Computed values

W (space group Im-3m), ordered substitutional alloy with Mo occupying 1/16 of the W sites, W15Mo (Pm-3m), neutral cell, [100] uniaxial tension with lateral and shear stresses relaxed by RPBE (remark: not checked against measurements; earlier instabilities weren't tested; too small to tell from the k-mesh's error) => Δσ_ideal/σ_ideal(pure host) 0.0 %
Mo (space group Im-3m), ordered substitutional alloy with Nb occupying 1/16 of the Mo sites, Mo15Nb (Pm-3m), neutral cell, [100] uniaxial tension with lateral and shear stresses relaxed by DFT-r2SCAN (remark: not checked against measurements; earlier instabilities weren't tested; too small to tell from the k-mesh's error) => Δσ_ideal/σ_ideal(pure host) -1.7 %
TiN (space group Fm-3m), ordered substitutional alloy with C occupying 1/8 of the N sites, neutral Ti8N7C cell of symmetry Fm-3m, in tension along [100], other stresses relaxed by RPBE (remark: not checked against measurements; earlier instabilities weren't tested; the pure host has one before its peak; too small to tell from the k-mesh's error) => Δσ_ideal/σ_ideal(pure host) -0.7 %